Calculated properties

At the DFT (r2SCAN) level, AlZnHf in Imma, #74 shows a volume of 16 Å³ per atom.